When the (001) surface of FeSb2 (Pnnm) is calculated with r2SCAN, the specific surface energy is 0.91 J/m^2. We ran r2SCAN on the monoclinic Hg5MgS6(100) surface (C2) and found that its specific surface energy is 0.28 J/m^2. When the tetragonal Ga3LiAs2Se2(001) surface (P-4m2) is calculated with r²SCAN+rVV10, the specific surface energy is 0.55 J/m^2. We ran r²SCAN+rVV10 on the (311) surface of Bi2Se3 (Fddd) and found that its specific surface energy is 0.34 J/m^2. When the cubic Nd4Sr12O15(411) surface (Im-3m) is calculated with r2SCAN, the specific surface energy is 0.68 J/m^2. We ran r2SCAN on the (221) surface of Ti4Nb2GaAlH2 (C2) and found that its specific surface energy is 1.97 J/m^2. We ran r2SCAN on the trigonal NH4Ga4F12(11-21) surface (P3m1) (remark: perhaps lowered by a distortion) and found that its specific surface energy is 0.25 J/m^2. When the cubic Mg4As2Te(100) surface (Fd-3m) is calculated with r2SCAN (remark: may be polar), the specific surface energy is 0.77 J/m^2.